OFR2 predicts that Sc_Y (next to 6 S) in Y₃SeS₂ (space group P3̄m1, #164) (1-in-12 replacement) has a density of states within about 0.4 eV of the Fermi energy of 0.498 states/eV per atom.

HISS gives a neutral C vacancy in Sc4GeCBi (space group P21/m) (28-atom cell) a density of states within about 0.4 eV of the Fermi energy of 0.556 states/eV per atom.

r2SCAN+SOC gives BaPd₂Bi₃ (space group R3̄m, #166) a density of states within about 0.4 eV of the Fermi energy of 0.339 states/eV per atom.

AM05 gives neutral V_Sc (10-fold site) in Sc₄InS₂ (space group Cmcm, #63) (28 atoms/cell) a density of states within about 0.4 eV of the Fermi energy of 0.676 states/eV per atom.

DFT (PBEsol) predicts that a neutral Se vacancy (next to 3 Cd and 3 Mg) in MgCd2Sn2Se5 (space group Cm) (30-atom cell) (remark: doubtful: it relaxed to a cell whose proportions differ from the given one's by over 8%) has a density of states within about 0.4 eV of the Fermi energy of 0.083 states/eV per atom.

DFT (r2SCAN) gives neutral Fᵢ in GaB₂As₂Sb (space group Cm, #8) (30 atoms/cell) (remark: doubtful: the average over energy may be far from the value at the Fermi level itself, and can even change the other way) a density of states within about 0.4 eV of the Fermi energy of 0.077 states/eV per atom.

r2SCAN+SOC predicts that Rh_Ti (11-fold site) in omega-phase titanium (1-in-36 replacement) has a density of states within about 0.4 eV of the Fermi energy of 1.074 states/eV per atom.

SG4 gives Pd₃Te₃Se (space group Cm, #8) a density of states within about 0.4 eV of the Fermi energy of 0.522 states/eV per atom.

DFT-LDA gives a neutral Ti vacancy in HfTi2N4 (space group Cmcm) (42-atom cell) a density of states within about 0.4 eV of the Fermi energy of 0.235 states/eV per atom.

revTPSS gives neutral Sc_Pd in Mg₂Sc₂Pd (space group I4/mmm, #139) (25 atoms/cell) a density of states within about 0.4 eV of the Fermi energy of 0.908 states/eV per atom.

hybrid DFT (HSE06) predicts that Ti2CoNi2Si10 (space group R-3m) has a density of states within about 0.4 eV of the Fermi energy of 0.218 states/eV per atom.

r2SCAN+rVV10 gives hexagonal Sb₂Te (space group P3̄m1, #164) a density of states within about 0.4 eV of the Fermi energy of 0.160 states/eV per atom.